Li$_{2}$ZrSe$_{3}$ (#12)
functional: r²SCAN
elastic constant (C44): 21.3 GPa
elastic constant (C55): 22.0 GPa
elastic constant (C66): 32.5 GPa
elastic constant (C15): 1.4 GPa
elastic constant (C25): -0.7 GPa
elastic constant (C35): -0.4 GPa

Cs$_{2}$RbPaSe$_{4}$ (#10)
functional: r2SCAN+rVV10
elastic constant (C44): 19.1 GPa
elastic constant (C55): 9.7 GPa
elastic constant (C66): 15.2 GPa
elastic constant (C15): 1.1 GPa
elastic constant (C25): 6.1 GPa
elastic constant (C35): -1.6 GPa